Computed values

NdOI in P4/nmm was studied in rev-vdW-DF2, where its lattice constant a equals 4.046 Å, its lattice constant c equals 9.023 Å, its density equals 6.455 g/cm³, its mean distance to the nearest neighbour equals 2.683 Å and its mean distance from I to its 17 nearest neighbours equals 3.829 Å. Experimentally, it has a = 4.056, c = 9.183 Å (PbFCl type).

InGaS2 in C2/c was studied in DFT-PBEsol, where its energy of formation equals -0.55 eV per atom.

Within DFT-PBEsol, Mg2IrAl3 in P63/mmc is found to have a computed band gap of 0.00 eV.

Within DFT-HSE06, TiNb7Al4C4 in P3m1 is found to have a density of states within about 0.4 eV of the Fermi level of 0.305 states/eV per atom.

W2AlInO8 in Cm was studied in SOGGA, where its volume equals 10.8 Å³ per atom.

A neutral Y-on-Zn antisite in YIrZn4 in F-43m (24-atom cell, from the pure elements) was studied in DFT-PBEsol, where its defect formation energy equals 3.38 eV.

An Al_Si center (site 2 of 2) in CaZrIr4Si4 in P4/mmm (1 out of 16) was studied in DFT-HSE06 (remark: doubtful: it includes the strain energy of another functional's geometry), where its substitution energy equals 0.58 eV.

A two-dimensional (2D) nanosheet of InSbS3 in C2/m (N = 2 layers) was studied in TASK, where its electron affinity equals 4.12 eV.

A two-dimensional (2D) nanosheet of 2H-tin disulfide (N = 3 layers) was studied in r2SCAN+D3(BJ), where its mean electron mass equals 0.38 electron masses.

Within DFT-HSE06, In4Hf2SnO12 in P1 is found to have a median energy of the optical transitions of 10.19 eV.

Within r2SCAN-L, a Mg_Pd^{0} center (site 3 of 4) in Mg2Pd9In in P4/mmm (24-site supercell) is found to have a density of states within about 0.4 eV of the Fermi level of 0.713 states/eV per atom.

A Ga_Al center in NbAuAl in P-6m2 (1 out of 12) was studied in r2SCAN+SOC (remark: doubtful: it includes the strain energy of another functional's geometry), where its substitution energy equals 0.21 eV.